Task: estimate the TM result for Ti2CuAl3 in R-3m (+2.25% biaxial strain in the (11-20) plane).
Answer: density of states N(E) averaged over approximately EF ± 0.2 eV 0.823 states/eV per atom, spin polarization ratio near the Fermi energy -13.56 %, maximum spin magnetic moment on a single atom 0.328 μB, E_strain 13.06 meV atom⁻¹ and ⟨σ∥⟩ (tension positive) 6.396 GPa

Q: What does PET-MAD-S 1.6 (machine-learned potential) give for ordered GaTe₀.₅S₀.₅ in #160 (remark: doubtful: it relaxed to a cell whose proportions differ from the given one's by over 8%)?
A: The bulk modulus B0 is 33 GPa.

Q: What does PBEsol+SOC give for AuNi5 in Cmmm?
A: The density of states N(E) averaged over approximately EF ± 0.4 eV is 1.538 states/eV per atom, the maximum spin magnetic moment on a single atom is 0.563 μB and the largest magnitude of the atomic orbital moment μL is 0.041 μB.

Q: What does DFT (PBEsol) give for Ga1 In1 O7 Zn4 in #194 (biaxially strained by -2.4% in the (0001) plane) (remark: without LO-TO splitting)?
A: The highest Γ-point phonon frequency is 651 cm⁻¹.